{"compound": "triclinic InScBrI3", "space_group": "P1, no. 1", "method": "rVV10", "remark": "doubtful: it relaxed to a cell whose proportions differ from the given one's by over 8%", "average volume per atom [Å³/atom]": 39.2}